the gas-phase dissociation Ni(CO)3(PH3) → Ni(CO)2(PH3) + CO | PBE0-D3(BJ)//ωB97X-D3(BJ) (remark: not checked against measurements) | bond dissociation energy at 0 K 1.24 eV
hydroxylated anatase TiO2(001), with 4.7 terminal OH per nm², reaction O-TiCl3* + H2O → O-TiCl2(OH)* + HCl (co-reactant's ligand exchange; following O-H* + TiCl4 → O-TiCl3* + HCl; the grafted Ti is bonded to one O and one OH of the surface), 1.28 nm² cell | ωB97M-V//r2SCAN+rVV10 (remark: r2SCAN+rVV10 missed its lab check on barriers; a higher saddle may lie on the way; the barrier may be largely the molecule's release from another site) | activation barrier relative to the adsorbed state 0.99 eV | transition state energy with respect to the isolated reactants 0.00 eV
α-quartz SiO2 (P3221), N on O's site next to S on O's site, charge +1, atom: N with 1 S at 1.74 Å and 2 Si at 1.76 to 1.77 Å, part of the defect | r²SCAN | ground-state Bader charge of N -1.76 e
the hcp Ru(0001) / Y-terminated C15 Al2Y(111) junction, listed from the bottom up, matched at 4:1 surface cells, strained by up to 1.3%, close-packed rows parallel | PBEsol + Landauer transport (remark: the same calculation in r2SCAN missed its lab check on sharp joins of pure metals; an idealized interface) | specific resistance 2.50 fΩ m² | mean probability of electron backscattering into the lower Ru for incidence from that side 84.8 % | average electron reflection probability on incidence from the upper Al2Y 40.7 % | ballistic Landauer conductance per unit area 0.2505 ×10¹⁵ S/m²
an extra La atom in hydrogenated amorphous silicon carbonitride (SiCN:H) with 39% H, mean over cells' lowest sites | DD-PBE0 on r2SCAN geometries (remark: not checked against measurements; the glass is a bond-switching model) | transition level ε(+3/+1) measured from the VBM 1.62 eV | transition level ε(+1/0) measured from the VBM 3.89 eV
a-InGaZnO4 obtained at a quenching rate of 270 K ps⁻¹, O atom (bonded to 1 In and 2 Ga; 3.34 Å from the defect) at interstitial H (charge -1; as a hydroxyl; nearest metals Ga at 2.3 Å, Ga at 2.3 Å, Zn at 2.4 Å, Zn at 2.5 Å and In at 3.2 Å) | LAK on r2SCAN geometries (remark: such values missed their lab check; a learned potential made the glass; metals trap two of the electrons, and in HSE06 such forms are almost never as stable as charge +1; includes a lasting rearrangement of the glass) | C_Q(¹⁷O) 4.93 MHz
conversion of aqueous [Fe(H2O)6]²⁺ to [Fe(NO3)(H2O)5]⁺ by uptake of NO3⁻ and loss of H2O, ligand, in any protonation state: nitrate | PBE0-D3(BJ)/SMD//B3LYP-D4 with no outer waters (remark: the same calculation in ωB97M-V/SMD missed its lab check; the method's mean absolute error on like measurements is 8.8 log units) | log₁₀ K_bind (25 °C) 1.6
bare W(110), C6H6 adsorbed, 1.13 nm² cell, gas at 10 Pa | transition-state theory on optB88-vdW//r2SCAN+rVV10 (remark: not checked against measurements) | log10 θeq of the intact molecule at 250 °C, neglecting reactions 0.0
bilayer of α-In2Se3 (fourfold side up) on α-In2Se3 (fourfold side down) midway between AbBcA BaCcB and AbBcA CbAaC stacking, under -2% biaxial strain, stacking listed bottom to top, anions in uppercase | LDA (remark: not checked against measurements; a layer's own planes slip at some shifts, so it may keep its form only by symmetry) | E_tot − E_tot(AbBcA BaCcB stacking) 21.60 meV per unit cell | distance from the top atomic plane of the lower layer to the bottom atomic plane of the upper layer 2.982 angstrom
corundum (Al2O3), point defect H_{i}, total spin moment of 0 μB in the +1 charge state and 1 μB in the 0 charge state | DD-r2SCAN (remark: one charge is never the lowest (negative U)) | transition level ε(+1/0) measured from the VBM 7.11 eV | transition level ε(+1/0) measured down from the CBM 3.04 eV
amorphous InGaZnO_x (In/Ga/Zn molar ratio 1/1/2), O atom (bonded to 1 In and 2 Ga; 3.37 Å from the defect) at interstitial H (charge +1; as a hydroxyl; nearest metals Zn at 2.2 Å, Zn at 2.5 Å, In at 2.6 Å, In at 2.8 Å and In at 2.8 Å) | HSE06 on r2SCAN geometries (remark: such values missed their lab check; a learned potential made the glass) | C_Q(¹⁷O) -4.12 MHz
rocksalt (RS) Al0.67Sc0.33N supercell with 18.8 substitutional Mg atoms per 100 cation sites and 6.25 compensating vacancies per 100 N sites, stress-free, Al23Sc16Mg9N45 SQS supercell, one configuration | GGA-PBEsol (remark: not checked against measurements) | unit-cell parameter a 4.286 angstrom